First-principles data

Within PBEsol ΔSCF on r2SCAN geometries, a Zr atom (bonded to 6 O at 2.08 to 2.25 Å and 1 N at 2.72 Å; 1.9 Å from the defect's centre; 2.7 Å into the amorphous ZrO2 from the electrode's outer plane) at an O vacancy (2.0 Å into the amorphous ZrO2 from the electrode's outer plane) in a stack of TiN(001)–amorphous ZrO2–TiN(001) junction with O added at an areal density of 5.2 nm⁻² (remark: atoms' shifts narrowly missed their lab check; one small model of the interface; includes a wider rearrangement of the stack; atoms move off their sites; the defect has rebonded away from its first site; a final state screened by an electron from the metal, up to 1 eV under the poorly screened one; the oxide's binding energies are probably too high) is found to have a difference of the Zr 3d binding energy from that of gaseous ZrF4 (the solid's counted from the Fermi level, and the gas's from the vacuum level) of -8.94 eV.